Calculated properties

Hg4Mg6S2TeSe7 in Pm / r²SCANh (remark: doubtful: it includes the strain energy of another functional's geometry) / energy of mixing from Hg2Mg3SSe4 and Hg2Mg3STe4 in the R3m structure -15.55 meV/atom